{"formula": "Y16CuSi11", "sg": "P-4", "xc": "r²SCAN", "E_f [eV/atom]": -0.8}
{"formula": "TiZnSb", "sg": "P4/nmm", "xc": "r²SCAN", "E_f [eV/atom]": -0.4}
{"formula": "Ta4W18AsP", "sg": "P4mm", "xc": "PBEsol", "E_f [eV/atom]": -0.1}
{"formula": "Cu6P2Se5S3", "sg": "Pm", "xc": "r²SCAN", "E_f [eV/atom]": -0.3}
{"formula": "Mn2Pt2Cu3", "sg": "C2/m", "xc": "r²SCAN", "E_f [eV/atom]": -0.3}
{"formula": "SrLa3Al4O12", "sg": "Im-3m", "xc": "r²SCAN", "E_f [eV/atom]": -3.4}
{"formula": "Sm2MnAlO6", "sg": "P21/c", "xc": "r2SCAN+U", "E_f [eV/atom]": -3.3}
{"formula": "Li2BaS2", "sg": "I4/mmm", "xc": "r²SCAN", "E_f [eV/atom]": -1.9}
{"formula": "ScTi2N", "sg": "Cmmm", "xc": "r²SCAN", "E_f [eV/atom]": -1.0}
{"formula": "Li2MgHf2N4", "sg": "Pm", "xc": "r²SCAN", "E_f [eV/atom]": -1.4}
{"formula": "Zr3Ga2Ge3Te", "sg": "Pmmn", "xc": "r²SCAN", "E_f [eV/atom]": -0.7}
{"formula": "Mg2NiO4", "sg": "Cmmm", "xc": "r2SCAN+U", "E_f [eV/atom]": -2.1}
{"formula": "orthorhombic CaHfO3", "case": "non-spin-polarized", "xc": "r²SCAN", "E_f [eV/atom]": -3.7, "measured": "CaHfO3 (Pnma): formation enthalpy = -433 kcal/mol (298 K)"}
{"formula": "PtCuBe2", "sg": "P4/mmm", "xc": "r²SCAN", "E_f [eV/atom]": -0.4}
{"formula": "BaIr2O6", "sg": "P21/m", "xc": "r²SCAN", "E_f [eV/atom]": -1.4}
{"formula": "Ti3Si5Sb", "sg": "Pmmn", "xc": "r²SCAN", "E_f [eV/atom]": -0.5}